Simulation summary

When titanium at the hafnium position in monoclinic hafnium(IV) oxide (charge +1, spin 1/2, about C1 symmetry, nucleus: Hf with 7 O at 2.03 to 2.23 Å, 2.23 Å from the atom with the most spin) is calculated with DD-PBE0 on HSE06 geometries, the atomic spin population (Voronoi partitioning) is -0.010 electrons.

We ran DD-PBE0 on HSE06 geometries on a ruthenium interstitial defect in elemental silicon (charge -1, spin 1/2, about D2d symmetry, nucleus: Si with 4 Si at 2.35 to 2.36 Å, 5.94 Å from the atom with the most spin, mean of 4 alike) and found that its atomic spin population (Voronoi partitioning) is -0.002 electrons.

When the complex formed by magnesium at the silicon position and carbon at the silicon position in low quartz (silicon(IV) oxide) (charge -1, spin 1/2, about C1 symmetry, nucleus: Si with 4 O at 1.60 to 1.66 Å, 1.66 Å from the atom with the most spin) is calculated with DD-PBE0 on HSE06 geometries, the atomic spin population (Voronoi partitioning) is -0.002 electrons.

When the complex formed by phosphorus at the silicon position and carbon at the nitrogen position in beta-trisilicon tetranitride [P6_3/m] (charge -1, spin 1/2, on the N site with 3 Si at a mean 1.74 Å, about Cs symmetry, nucleus: Si with 4 N at 1.71 to 1.75 Å, 2.91 Å from the atom with the most spin, mean of 2 alike) is calculated with r2SCAN on HSE06 geometries (remark: this charge is never the stable one), the atomic spin population (Voronoi partitioning) is 0.008 electrons.

We ran r2SCAN on HSE06 geometries on the carbon vacancy in 4H-carborundum (4H polytype, charge -1, spin 1/2, on the quasi-cubic site of C, about Cs symmetry, nucleus: Si with 3 C at 1.88 to 1.93 Å, with the most spin, mean of 2 alike) and found that its atomic spin population (Voronoi partitioning) is 0.230 electrons.